{"formula": "amorphous Ga-Zn oxide (Ga:Zn = 2:1)", "case": "Ga atom (bonded to 4 O; 3.07 Å from the defect) at interstitial H (charge -1; as a hydroxyl; nearest metals Ga at 2.5 Å, Ga at 2.7 Å, Ga at 3.1 Å, Ga at 3.3 Å and Ga at 3.3 Å)", "xc": "LAK on r2SCAN geometries", "remark": "such values missed their lab check; a learned potential made the glass; metals trap two of the electrons; includes a lasting rearrangement of the glass", "⁷¹Ga C_Q [MHz]": 15.4}
{"formula": "amorphous Ga-Zn-O with Ga:Zn = 1:5", "case": "Zn atom (bonded to 5 O; 2.89 Å from the defect) at interstitial H (charge -1; as H on metal; nearest metals Zn at 1.6 Å, Zn at 1.7 Å, Zn at 2.7 Å, Zn at 2.9 Å and Zn at 3.0 Å)", "xc": "LAK on r2SCAN geometries", "remark": "such values missed their lab check; a learned potential made the glass; usually not the lowest form at this charge; includes a lasting rearrangement of the glass; the sign means little, as η is near 1", "⁶⁷Zn quadrupolar coupling constant C_Q [MHz]": -7.5}
{"formula": "AlMo3", "sg": "Pm-3n", "case": "Cr_Mo, chemical potentials bounded by the elemental phases or spontaneous vacancy formation, competing compounds not considered", "xc": "DFT-r2SCAN", "remark": "not checked against measurements", "solution energy of Cr under Mo-rich conditions, relative to bulk Cr [eV]": 0.75, "solution energy of Cr under Al-rich conditions, relative to bulk Cr [eV]": 0.41}
{"formula": "HfO2", "sg": "Pca21", "case": "Y on Hf's site next to Y on Hf's site, charge -1, spin 1/2, about C1 symmetry, nucleus: O with 2 Hf at 2.05 to 2.09 Å and 2 Y at 2.19 to 3.02 Å, 2.67 Å from the atom with the most spin", "xc": "DFT-HSE06", "remark": "this charge is never the stable one; the electron may be partly the host's own", "isotropic ¹⁷O HFCC [MHz]": -9.08, "anisotropic part b of the ¹⁷O hyperfine interaction (A∥ = a_iso + 2b) [MHz]": -9.19, "¹⁷O CQ [MHz]": 1.51, "EFG asymmetry parameter η": 0.49, "local spin population from Voronoi analysis [electrons]": 0.052, "PAW-sphere s spin population of the atom [electrons]": 0.002}
{"formula": "outward N diffusion at the C49-TiSi2(021) surface with Si termination", "case": "axes a < c < b, 1.2 N atoms/nm², from its most stable site 2.37 to 4.73 Å deep to that up to 2.37 Å deep", "xc": "r2SCAN+rVV10 on rescaled rev-vdW-DF2 geometries", "remark": "not checked against measurements; the real surface would probably be partly covered by its own adatoms", "zero-point-exclusive overall barrier height [eV]": 1.13}
{"formula": "CuAu-I AlGaAs2", "case": "Ba_Al, alloy with an ordered atomic arrangement", "xc": "DFT-HSE06", "remark": "not checked against measurements", "maximum stable charge state [e]": 1, "lowest thermodynamically stable charge state [e]": -1}
{"formula": "shorted metal-ferroelectric-metal structure of Pca2_1 Hf0.5Zr0.5O2(001) with Mo(110) as top and bottom electrodes", "case": "8 cation planes thick, ordered alloy, bcc Mo strained to fit the film, abrupt single-domain model, polarization relative to cubic fluorite, Ta replacing the metal in the top electrode's first plane, P pointing away from the top interface", "xc": "r2SCAN+rVV10", "remark": "the same calculation in HSE06 missed its lab check", "electron SBH at the interface on the tail side of the polarization vector [eV]": 1.30, "electron Schottky barrier height with polarization pointing toward the interface [eV]": 1.49, "Φp (P pointing away from the interface) [eV]": 3.32, "hole Schottky barrier height with polarization pointing toward the interface [eV]": 3.13}
{"formula": "SiH3CH3 adsorbed on Ni-terminated δ-Ni2Si(100) (axes b < a < c) precovered with 2.9 CH2CHCH2 per nm²", "case": "1.05 nm² cell", "xc": "rev-vdW-DF2", "remark": "the layer rearranges into a higher form than its reference, and a lower one may exist", "net Bader charge of the adsorbate [e]": -0.03, "change in work function due to adsorption [eV]": -0.10, "highest harmonic wavenumber of the adsorbate [cm^-1]": 3039}